Relaxed structures from a DFT study of one Re atom on free-standing monolayer 1H-NbS2 with one S vacancy in the upper face

They can include metastable forms and reference structures, such as a clean host or a free molecule. Learned potentials proposed many of the starting structures, and made any amorphous part.

A slab (Nb16ReS31, net moment 2 μB), relaxed in rev-vdW-DF2:
48
Lattice="13.3287 0 0 -6.6643 11.543 0 0 0 17" pbc="T T F"
S 1.194 3.592 6.005
S 11.352 2.896 6.943
S 0.291 0.608 7.035
Nb 2.325 2.129 7.31
S 0.033 6.01 7.251
S 3.179 11.433 7.292
S 8.143 2.877 7.367
S 9.843 5.883 7.398
S -3.25 11.426 7.401
S -0.086 11.487 7.446
S 4.728 2.855 7.518
S -1.712 8.62 7.505
S 1.701 8.636 7.48
S 6.591 5.859 7.63
S 3.413 5.749 7.702
S 5.136 8.761 7.832
S -5.184 9.081 7.762
Nb -0.109 3.803 8.244
Nb 11.66 0.905 8.413
Nb 9.933 3.831 8.776
Nb 8.245 0.927 8.941
Nb -1.705 6.614 8.935
Re -5.18 11.387 8.929
Nb 6.575 3.788 9.041
Nb 0.001 9.559 9.044
Nb 5.015 0.866 9.08
Nb 1.654 6.741 9.052
Nb 3.28 9.599 9.12
Nb 8.323 6.737 9.167
Nb -3.222 9.458 9.22
Nb 5.028 6.721 9.319
Nb 3.459 3.898 9.415
S 1.504 2.332 9.566
Nb 6.741 9.335 9.75
S -1.545 2.717 10.001
S 0.045 5.369 10.261
S 10.208 0.094 10.366
S 8.378 2.852 10.464
S 10.047 5.574 10.514
S -3.455 11.429 10.606
S 0.028 11.484 10.595
S 5.055 2.755 10.742
S 6.714 5.648 10.719
S -1.544 8.429 10.65
S 1.623 8.607 10.651
S 3.237 5.794 10.829
S -4.79 8.424 10.995
S 4.8 8.673 10.968

A slab (Nb16ReS31, net moment 2 μB), relaxed in rev-vdW-DF2:
48
Lattice="13.3287 0 0 -6.6643 11.543 0 0 0 17" pbc="T T F"
S 12.892 0.061 6.208
S 1.25 3.177 6.222
S 11.489 2.878 6.918
S -3.257 11.406 6.961
S 0.049 5.959 7.109
S 3.252 11.445 7.142
S 9.901 5.786 7.197
S -1.666 8.632 7.189
S 6.589 0.034 7.265
S 8.211 2.845 7.26
S 1.706 8.624 7.27
S -5.046 8.775 7.253
S 6.607 5.726 7.435
S 5.084 8.58 7.494
S 4.728 2.846 7.597
S 3.389 5.651 7.656
Re -5.588 11.164 7.675
Nb 2.413 2.022 7.757
Nb -0.083 3.883 8.313
Nb 11.759 0.896 8.383
Nb 10.005 3.812 8.691
Nb -1.719 6.703 8.724
Nb 8.336 0.926 8.8
Nb -3.26 9.552 8.788
Nb -0.027 9.612 8.787
Nb 8.34 6.696 8.892
Nb 1.652 6.789 8.908
Nb 3.323 9.58 8.86
Nb 5.029 0.756 8.958
Nb 6.67 3.772 8.961
Nb 5.089 6.695 9.122
Nb 6.76 9.286 9.211
Nb 3.714 4.053 9.628
S 2.583 0.162 9.756
S 1.62 2.989 9.796
S -1.507 2.74 9.996
S 10.261 0.066 10.193
S -0.054 5.612 10.195
S 10.055 5.653 10.329
S -1.649 8.591 10.348
S 8.461 2.812 10.368
S 1.62 8.705 10.425
S 0.047 11.446 10.437
S 6.79 5.684 10.554
S -4.798 8.552 10.578
S 4.918 8.73 10.643
S 5.203 2.642 10.757
S 3.25 6.027 10.792
